gaseous Fe(guan)2, guan: N,N'-diisopropyl-2-dimethylamidoguanidinato | ωB97M-V//PBE0-D3(BJ) | ground-state 2S+1 5
W substituting for one Si atom in the outermost atomic layer of Si-terminated CoSi2(111), W displaced from the lattice site after relaxation | BEEF-vdW on rescaled rev-vdW-DF2 geometries (remark: the same calculation in rev-vdW-DF2 missed its lab check on pure metals; the thin clean slab is slightly more stable with its upper planes slid) | ΔE_sub (W from W(s), Si to Si(s)) 1.13 eV | energy change on moving the impurity to this site from an equivalent site 6.1 Å below the surface 0.23 eV
Σ3 (111)[1-10] symmetric tilt CSL boundary in CsCl-type RhAl with Rh substituted by W, solute coverage of one atom per 0.61 nm² | DFT (r2SCAN) (remark: not checked against measurements; the fracture surfaces are metastable) | Rice-Wang change in work of separation per solute atom, solute at its most stable site on either fracture surface (negative if embrittling) 0.26 eV | change in ideal work of separation per area, solute in its most stable free-surface site on either side 0.07 J m⁻² | ΔE_seg,surf vs substitutional site in bulk RhAl, most stable site on either fracture surface, negative if bound -0.59 eV
amorphous indium-gallium oxide (1:1 In:Ga), In atom (bonded to 6 O; 3.19 Å from the defect) at interstitial H (charge -1; as H on metal; nearest metals Ga at 1.7 Å, Ga at 2.2 Å, In at 2.3 Å, In at 2.9 Å and Ga at 3.1 Å) | DFT (r2SCAN) (remark: not checked against measurements; a learned potential made the glass; usually not the lowest form at this charge; includes a lasting rearrangement of the glass; without the cell's charged background, about 0.2 eV higher per unit of positive charge; with the core hole its sign may differ) | In 1s BE shift (initial state only) vs. mean In BE of the defect-free film -0.02 eV | In 1s binding energy shift in the initial-state approximation, relative to the same atom without the defect 0.07 eV